DFT results

CsRhF6 (R-3, rhombohedral); r²SCAN; mean net atomic charge of Cs from Bader analysis 0.97 e; mean net atomic charge of Rh from Bader analysis 2.29 e; mean net atomic charge of F from Bader analysis -0.54 e